First-principles data

crystal & symmetry & case & theory & cell parameter a [angstrom] & lattice parameter c [angstrom] & average nearest-neighbor distance at the 4-coordinate dopant site [angstrom] & per-atom volume change ΔV/V$_0$ [%] \\
\hline
stannite Cu2ZnGeS4 & I-42m & Pd substituting for Zn, 1 in 5 & r²SCAN & 5.327 & 10.46 & 2.372 & 0.140 \\